First-principles data

With r2SCAN+rVV10, we obtain for a surface N atom (bonded to 3 Al, and to C of the adsorbate; 0.2 Å above the adsorbate-free surface's top heavy atom) beside intact adsorbed hexafluoroacetylacetone (enol) on pristine AlN (10-10) facet (surface concentration Γ = 1.08 nm⁻²) (remark: at best metastable, as a reacted form is lower) a shortest N–Al bond length of 1.94 Å, a longest N–Al bond of 2.01 Å and a substrate–adsorbate bond distance d(N–C) of 1.50 Å.